DFT results

We ran DFT-PBE on a B dopant on a N site (site 3 of 4) in ordered W$_{0.5}$Mo$_{0.5}$N [P3m1, trigonal] (6.25% B doping) and found that its density of electronic states g(E) within roughly 0.4 eV on either side of the Fermi level is 0.365 states/eV per atom.
We ran LAK on A15 Ti$_{3}$Ir and found that its density of electronic states g(E) within roughly 0.4 eV on either side of the Fermi level is 1.111 states/eV per atom.
When a neutral Si vacancy (next to 3 Ni and 4 Pt) in PtNiSi [P3m1] (24-atom cell) is calculated with DFT-PBE, the density of electronic states g(E) within roughly 0.4 eV on either side of the Fermi level is 0.449 states/eV per atom.
When a Ru dopant on a Fe site (next to 4 Fe and 8 Ni) in Fe$_{3}$CoNi$_{2}$ [P4/mmm, tetragonal] (16.7% Ru doping, +1% biaxial strain in the (001) plane) is calculated with DFT-PBEsol, the density of electronic states g(E) within roughly 0.4 eV on either side of the Fermi level is 1.213 states/eV per atom, the near-E$_{F}$ spin polarization is -20.44 %, the M$_{tot}$ per cell is 18.6 μ_B and the maximum local spin moment is 2.645 μ_B.